Computed values

[r2SCAN] SrBi3O6 (R-3): width of the hyperbolic range of photon energy = 1.00 eV, chroma C* = 4, lightness L* = 49, redness a* = 3, yellowness b* = 3.1, share of sunlight that a flat surface absorbs = 77 %
[r²SCAN+rVV10] Y4HgTe3 (R-3m): width of the hyperbolic range of photon energy = 0.00 eV, chroma C* = 22, lightness L* = 65, redness a* = 10, yellowness b* = 20, least plasma energy over polarisations = 3.24 eV
[r2SCAN] La3Ge7 (Cmmm): width of the hyperbolic range of photon energy = 0.00 eV, chroma C* = 5, lightness L* = 80, redness a* = 4, yellowness b* = 3, least plasma energy over polarisations = 2.27 eV
[r2SCAN] Ba2Tl3Sn (P3m1): width of the hyperbolic range of photon energy = 0.00 eV, chroma C* = 1, lightness L* = 75.6, redness a* = 1, yellowness b* = 0.0, least plasma energy over polarisations = 2.56 eV
[r2SCAN] ScHfSn (P4/nmm): width of the hyperbolic range of photon energy = 0.00 eV, chroma C* = 3, lightness L* = 79, redness a* = 0.00, yellowness b* = 3, least plasma energy over polarisations = 1.63 eV
[r2SCAN] Hf3GaN (Cmcm): width of the hyperbolic range of photon energy = 0.00 eV, chroma C* = 4, lightness L* = 74.6, redness a* = 0.00, yellowness b* = 4, least plasma energy over polarisations = 2.42 eV
[r2SCAN] NiTa8C4S8 (R-3m): width of the hyperbolic range of photon energy = 0.75 eV, chroma C* = 8, lightness L* = 62.2, redness a* = -4, yellowness b* = -6, least plasma energy over polarisations = 1.09 eV
[r2SCAN] Ta2W5 (R-3m): width of the hyperbolic range of photon energy = 0.00 eV, chroma C* = 4, lightness L* = 79.5, redness a* = 1, yellowness b* = 3, least plasma energy over polarisations = 5.83 eV
[r2SCAN] platinum digermanide (Pnnm): width of the hyperbolic range of photon energy = 0.08 eV, chroma C* = 6, lightness L* = 72, redness a* = 0.00, yellowness b* = -6, least plasma energy over polarisations = 3.83 eV
[r²SCAN+rVV10] Ac5GaTe4 (I4/m): width of the hyperbolic range of photon energy = 0.00 eV, chroma C* = 2, lightness L* = 58, redness a* = -1, yellowness b* = 1, least plasma energy over polarisations = 2.90 eV
[r2SCAN] AcCu2Al5 (Immm): width of the hyperbolic range of photon energy = 0.00 eV, chroma C* = 2, lightness L* = 84, redness a* = -2, yellowness b* = -2, least plasma energy over polarisations = 3.93 eV
[r²SCAN+rVV10] Ag7Sn (Fm-3m): width of the hyperbolic range of photon energy = 0.00 eV, chroma C* = 3, lightness L* = 92, redness a* = 1, yellowness b* = 3, least plasma energy over polarisations = 6.37 eV
[r2SCAN] GaMoO2 (P2/c): width of the hyperbolic range of photon energy = 1.55 eV, chroma C* = 2, lightness L* = 79, redness a* = -1, yellowness b* = 1, least plasma energy over polarisations = 1.27 eV
[r2SCAN] Ti6Sn2O (I4/mmm): width of the hyperbolic range of photon energy = 0.00 eV, chroma C* = 6, lightness L* = 76.6, redness a* = 1, yellowness b* = 6, least plasma energy over polarisations = 1.73 eV
[r2SCAN] ditungsten trinitride (Cm): width of the hyperbolic range of photon energy = 0.00 eV, chroma C* = 1, lightness L* = 70.5, redness a* = -1, yellowness b* = 0.0, share of sunlight that a flat surface absorbs = 59 %
[r2SCAN] Sr2Ni3Ge5 (Ibam): width of the hyperbolic range of photon energy = 0.00 eV, chroma C* = 8, lightness L* = 73.9, redness a* = 3, yellowness b* = 7, least plasma energy over polarisations = 3.34 eV
[r2SCAN] Lu6Zn23 (Fm-3m): width of the hyperbolic range of photon energy = 0.00 eV, chroma C* = 2, lightness L* = 82.5, redness a* = -1, yellowness b* = 1, least plasma energy over polarisations = 3.40 eV
[r²SCAN+rVV10] Bi (Im-3m): width of the hyperbolic range of photon energy = 0.00 eV, chroma C* = 5, lightness L* = 91, redness a* = 1, yellowness b* = 5, least plasma energy over polarisations = 10.57 eV
[r2SCAN] FeCo5Al4 (P4/mmm): width of the hyperbolic range of photon energy = 0.00 eV, chroma C* = 2, lightness L* = 76.8, redness a* = 0.00, yellowness b* = 2, least plasma energy over polarisations = 2.87 eV
[r2SCAN] FeB-type MnB (Pnma): width of the hyperbolic range of photon energy = 0.00 eV, chroma C* = 6, lightness L* = 80, redness a* = -1, yellowness b* = 6, least plasma energy over polarisations = 2.77 eV
[r²SCAN+rVV10] Hg4Te3S (P-4m2): width of the hyperbolic range of photon energy = 0.00 eV, chroma C* = 4, lightness L* = 66, redness a* = 2, yellowness b* = 3, share of sunlight that a flat surface absorbs = 66 %
[r2SCAN] AlB2-type MnB2 (P6/mmm): width of the hyperbolic range of photon energy = 0.00 eV, chroma C* = 4, lightness L* = 74, redness a* = 3, yellowness b* = 2, least plasma energy over polarisations = 2.67 eV
[r2SCAN] ZrRhCu (Cmcm): width of the hyperbolic range of photon energy = 0.00 eV, chroma C* = 2, lightness L* = 78, redness a* = 1, yellowness b* = 1, least plasma energy over polarisations = 3.65 eV
[r2SCAN] NpRh4Zn3 (P4/mmm): width of the hyperbolic range of photon energy = 0.00 eV, chroma C* = 4, lightness L* = 76.2, redness a* = 2, yellowness b* = 3, least plasma energy over polarisations = 2.91 eV